Calculated properties

formula & symmetry & case & method & remark & result \\
\hline
AsIn & - & Hf_{In}, in the q = +1 charge state & HSE06 & - & on-site force constant of Hf (in any direction) 12.7 eV/Å² \\
single Ru adatom on Cu(100) with Ti in a quarter of its top layer & - & - & RPBE & not checked against measurements; the adatom is metastable, as it's lower once it enters or rearranges the surface; the added element's arrangement is assumed & hopping diffusion barrier in the easiest direction 1.105 eV \\
alpha-GeSe & Pnma, No. 62 & Cu_{i} & r2SCAN+rVV10 with HSE06 band edges & a lower state may be missing; less sure for a partly filled d or f shell & transition level above valence band (+1/-1) 1.00 eV; transition level below conduction band (+1/-1) 0.36 eV \\
a free-standing (110) film of 2 cation layers cut from tetragonal (P42/nmc) Hf0.5Zr0.5O2 & - & indexed on a 3.6 × 3.6 × 5.2 Å cell, Hf and Zr in alternate planes, bare, held to its symmetry & r2SCAN+rVV10 & the same calculation in HSE06 missed its lab check; keeps its phase only while its symmetry is held; the k-mesh can miss a band edge & ionisation energy (from the bulk band edge, mean of both faces) 8.74 eV \\